According to PBEsol, Ni substituting for Co at the Σ11 (113)[1-10] symmetric tilt grain boundary in fluorite CoSi2 (one solute atom per 0.94 nm²) (remark: not checked against measurements) has a segregation energy from a substitutional site in bulk CoSi2 (negative if bound) (most stable site) of 0.10 eV.